Compound; Space group; System; Theory; Remark; Result
ZrAs2O6F2; P-3m1; at 2 GPa; DFT (LDA); -; computed electronic band gap 3.76 eV
α-Ti; -; -; GFN1-xTB (tight binding); without LO-TO splitting; ω_max(Γ) 303 cm-1
Pt2Ta; Immm; -; DFT-PBEsol; without LO-TO splitting; ω_max(Γ) 173 cm-1
Al5P2As2Sb; I-4m2; -; DFT-PBEsol; without LO-TO splitting; ω_max(Γ) 429 cm-1
NiCoHfSi3; R3m; +0.5% biaxial strain in the (0001) plane; DFT-PBEsol; -; cell volume per atom 14.4 A^3/atom
CuSrN; P4_2/mmc; -; DFT (r2SCAN); -; lowest q = 0 optical phonon frequency ν_opt (minus sign if imaginary) 116.6 cm-1
TaTiBa2O6; Fm-3m; -; r2SCAN+rVV10; -; E_form -3.41 eV atom⁻¹
Ba4ZnCd; Cmmm; -3% biaxial strain in the (001) plane; DFT (r2SCAN); -; "a 5.795 Å; cell parameter along the b axis 14.93 Å; lattice parameter c 6.068 Å; ρ 4.600 g/cm³; mean nearest-neighbor separation 3.477 Å; d_min(Ba–first shell) 3.471 Å"